First-principles data

ωB97M-V/SMD//B3LYP-D4 with no outer waters predicts that [WOF<sub>5</sub>(OH)]2− in water (pentagonal bipyramidal, singlet) has a lowest Wiberg bond order from W to F of 0.44, a highest Wiberg bond order from W to F of 0.56, a Wiberg bond order from W to oxo of 1.72 and a Wiberg bond order from W to hydroxide of 0.71.
ωB97M-V/SMD//B3LYP-D4 with no outer waters gives [WOF<sub>6</sub>]2− in water (pentagonal bipyramidal, singlet) a lowest Wiberg bond order from W to F of 0.46, a highest Wiberg bond order from W to F of 0.56 and a Wiberg bond order from W to oxo of 1.75.
ωB97M-V/SMD//B3LYP-D4 with no outer waters predicts that [WF<sub>4</sub>(OH)(H<sub>2</sub>O)] dissolved in water (octahedral, doublet) has a lowest Wiberg bond order from W to F of 0.62, a highest Wiberg bond order from W to F of 0.69, a Wiberg bond order from W to hydroxide of 1.18 and a Wiberg bond order from W to water of 0.37.